When russellite WBi2O6 is calculated with DFT-r2SCAN, the mass density is 9.28 g/cm³, the signed distance to the hull of all other phases (positive above) is -44 meV per atom and the E_coh per atom is 5.13 eV atom⁻¹. Experimentally, it has a density of 9.5 g/cm³.
We ran r²SCAN+rVV10 on Cd5P2I4 [Cm] and found that its mass density is 5.01 g/cm³, its signed distance to the hull of all other phases (positive above) is 12 meV per atom and its E_coh per atom is 2.23 eV atom⁻¹.
We ran r²SCAN+rVV10 on SnGa4Sb2Se [I-42m, no. 121] and found that its mass density is 5.44 g/cm³, its signed distance to the hull of all other phases (positive above) is 47 meV per atom and its E_coh per atom is 3.21 eV atom⁻¹.
We ran r²SCAN+rVV10 on Cd2HgMgS4 [I-42m, no. 121] and found that its mass density is 4.90 g/cm³, its signed distance to the hull of all other phases (positive above) is 29 meV per atom and its E_coh per atom is 3.04 eV atom⁻¹.